Task: estimate the GGA-PBEsol result for triclinic Cr3As2O8 (P-1, no. 2) (remark: not the ground state; without LO-TO splitting).
Answer: top optical phonon 805 cm⁻¹

Task: estimate the LDA result for tetragonal Ni4PtCo2Mn (P4/mmm, no. 123) (remark: without LO-TO splitting).
Answer: top optical phonon 291 cm⁻¹

Task: estimate the PET-MAD-S 1.6 (machine-learned potential) result for SrAu4Sb4 (I4/m) (remark: without LO-TO splitting).
Answer: top optical phonon 179 cm⁻¹

Task: estimate the PET-MAD-S 1.6 (machine-learned potential) result for monoclinic CdZn2Hg3Se3Te3 (Cm, no. 8) (remark: without LO-TO splitting).
Answer: top optical phonon 204 cm⁻¹

Q: What does PET-OMAD-S (machine-learned potential) give for Sc4InC2Pb (P-6m2) (remark: without LO-TO splitting)?
A: The top optical phonon is 515 cm⁻¹.

Q: What does EAM (force field) give for Pt2Cu3Al2 (R3m) (remark: doubtful: it relaxed to a cell whose proportions differ from the given one's by over 8%; without LO-TO splitting)?
A: The top optical phonon is 282 cm⁻¹.

Task: estimate the GGA-PBEsol result for orthorhombic PbSiGe2 (Pmm2, no. 25) (remark: without LO-TO splitting).
Answer: top optical phonon 338 cm⁻¹

Q: What does r²SCAN give for rhombohedral ZrBaN2 (R-3m, no. 166) (remark: without LO-TO splitting)?
A: The top optical phonon is 579 cm⁻¹.

Q: What does GGA-PBEsol give for tetragonal ordered Cd0.8Zn0.2S (I-4m2, no. 119) (remark: without LO-TO splitting)?
A: The top optical phonon is 302 cm⁻¹.

Q: What does PET-OMat-S (machine-learned potential) give for rhombohedral V2Si5C7 (R3m, no. 160) (remark: without LO-TO splitting)?
A: The top optical phonon is 850 cm⁻¹.

Task: estimate the PET-OMat-S (machine-learned potential) result for monoclinic NiSr2I (P21/m, no. 11) (remark: without LO-TO splitting).
Answer: top optical phonon 189 cm⁻¹

Q: What does PET-OMat-S (machine-learned potential) give for tetragonal Co4RuIrSc2C2 (I4/mmm, no. 139) (remark: without LO-TO splitting)?
A: The top optical phonon is 791 cm⁻¹.

Q: What does r²SCAN give for monoclinic AgCo (P21/m, no. 11) (remark: without LO-TO splitting)?
A: The top optical phonon is 246 cm⁻¹.

Q: What does GGA-PBEsol give for hexagonal Bi2SnZr6 (P-62m, no. 189) (remark: without LO-TO splitting)?
A: The top optical phonon is 252 cm⁻¹.

Task: estimate the GGA-PBEsol result for tetragonal ZnMg2Se2Te (I-4m2, no. 119) (remark: without LO-TO splitting).
Answer: top optical phonon 318 cm⁻¹

Q: What does GGA-PBEsol give for UCuGa (P-62m) (remark: without LO-TO splitting)?
A: The top optical phonon is 226 cm⁻¹.

Task: estimate the GGA-PBEsol result for cubic CdRh7 (Fm-3m, no. 225) (remark: without LO-TO splitting).
Answer: top optical phonon 259 cm⁻¹

Task: estimate the SevenNet-0 (machine-learned potential) result for Cu8Sn3 (C2/m) (remark: without LO-TO splitting).
Answer: top optical phonon 192 cm⁻¹

Task: estimate the SevenNet-l3i5 (machine-learned potential) result for tetragonal CuRu4Sr2Sb3 (P-4m2, no. 115) (remark: without LO-TO splitting).
Answer: top optical phonon 221 cm⁻¹

Task: estimate the GGA-PBEsol result for KBa2BiO5 (Immm) (remark: without LO-TO splitting).
Answer: top optical phonon 545 cm⁻¹

Task: estimate the GGA-PBEsol result for tetragonal ordered Ba0.25Sr0.75S (P4/mmm, no. 123) (remark: without LO-TO splitting).
Answer: top optical phonon 251 cm⁻¹

Q: What does rVV10 give for monoclinic VHfSe2Te2 (Cm, no. 8) (remark: without LO-TO splitting)?
A: The top optical phonon is 232 cm⁻¹.

Task: estimate the PET-OMat-S (machine-learned potential) result for trigonal MoInNaF6 (P312, no. 149) (remark: without LO-TO splitting).
Answer: top optical phonon 537 cm⁻¹

Task: estimate the SevenNet-l3i5 (machine-learned potential) result for tetragonal PbCd2S3 (I4/mmm, no. 139) (remark: without LO-TO splitting).
Answer: top optical phonon 249 cm⁻¹